First-principles data

[r2SCAN] BaCu2HfSe4 [I222]: ΔEf = -1.17 eV atom⁻¹
[PBEsol] Au1 S2 Tl1 [No. 127]: ΔEf = -0.18 eV atom⁻¹